With G0W0 with spin-orbit coupling, we obtain for Na2Ca2SiTe (#166) a calculated VBM–CBM gap of 1.73 eV.